Computed values

HfCp2Cl2 adsorbed on bare θ-TaN(0001), ending in Ta, coverage 1.12 per nm², intact
functional: vdW-DF2
remark: partly dissociated, with a bond stretched by over 18%; the surface is metastable, as it has a lower form; at best metastable, as a reacted form is lower in r2SCAN+rVV10
shortest bond from adsorbate C to surface Ta: 2.15 Å